Calculated properties

The (110) facet of orthorhombic Sn4Cu (Ccce, no. 68) (d_slab = 5.5 Å) was studied in DFT-PBEsol (remark: doubtful), where its density of states N(E) averaged over approximately E_F ± 0.2 eV equals 0.420 states/eV per atom. Within DFT-PBEsol, the (100) facet of tetragonal ordered InP0.6Sb0.4 (I-4m2, no. 119) (d_slab = 4.3 Å) is found to have a ⟨d_NN⟩ of 2.552 angstrom, a slab thickness between the outermost nuclei of 4.173 angstrom and a smallest interatomic separation of 2.476 angstrom. The (11-20) facet of trigonal AlGaNP (P3m1, no. 156) (d_slab = 8.9 Å) was studied in DFT-PBE, where its ⟨d_NN⟩ equals 1.999 angstrom, its slab thickness between the outermost nuclei equals 8.079 angstrom and its smallest interatomic separation equals 1.804 angstrom. The (001) facet of monoclinic Pd2Pt3 (C2/m, no. 12) (d_slab = 4.4 Å) was studied in WC, where its calculated E_g equals 0.0 eV. cubic ordered Ba0.75Sr0.25Cl2 (Pm-3m, no. 221) was studied in DFT-PBEsol, where its density ρ equals 3.558 g/cm³, its ⟨d_NN⟩ equals 3.055 angstrom, its cell length a equals 7.150 angstrom, its average distance between Sr and its 8 nearest neighbours equals 3.034 angstrom and its average distance between Ba and its 8 nearest neighbours equals 3.117 angstrom. Sn on the Si site in zinc-blende carborundum (site fraction 1/16) was studied in DFT-PBE, where its cell length a equals 4.430 angstrom, its average of the 4 shortest interatomic distances from the doping site equals 2.114 angstrom and its relative change in mean atomic volume equals 2.867 %. Within DFT (LDA), orthorhombic AlTi3NiCoRh2 (Amm2, no. 38) (remark: doubtful) is found to have a largest local magnetic moment (spin contribution) of 0.255 μB. Within DFT-PBEsol, rhombohedral GaScY2N4 (R3m, no. 160) is found to have a harmonic average of the effective mass of holes over crystal directions of 0.584 mₑ, a Voigt–Reuss–Hill shear modulus of 80.51 GPa, a Hill Young's modulus E_H of 211.1 GPa, a stiffness matrix element C11 of 323.9 GPa and a stiffness matrix element C12 of 138.7 GPa. Within rSCAN, tetragonal IrNi (P4/mmm, no. 123) is found to have an average volume per atom of 12 Å³/atom. tetragonal NiCoTiSi2 (I-4m2, no. 119) was studied in DFT-PBEsol, where its ΔE_f equals -0.7 eV atom⁻¹. monoclinic Ga3P2N (Cc, no. 9) was studied in HSE06@PBE, where its calculated E_g equals 1.7 eV. Within DFT-PBEsol, the (110) facet of B3 aluminum monophosphide (d_slab = 13.6 Å) is found to have a specific surface energy of 1.0 J/m2. Within r2SCAN+rVV10, a sheet of tetradymite (Bi2Te2S) (R-3m) (1 layer) is found to have an EA of 4.5 eV. Within PET-OMat-S+D3(BJ) (machine-learned potential), an atomically thin sheet of monoclinic SnGeSb4Se8 (Cm, no. 8) (2L) is found to have a cleavage energy E_cl of 0.4 J/m2. Within DFT (LDA), a neutral Sb vacancy in cubic Pd2SbHg (Fm-3m, no. 225) (32-atom host supercell) is found to have an average displacement of first-nearest-neighbor atoms away from the defect site of 0.123 angstrom and a maximum displacement of a host atom from its unrelaxed position of 0.209 angstrom. Within DFT-PBE, O substituting for F in InHF2 (P4/mmm) (12.5% O) (remark: doubtful) is found to have a largest local magnetic moment (spin contribution) of 0.718 μB.